MnSc2UHfN5 (Cm) was studied in r²SCAN, where its total magnetic moment per atom equals 0.00 μB per atom. CaAs2 (P21/m) was studied in r²SCAN+rVV10, where its total magnetic moment per atom equals 0.00 μB per atom.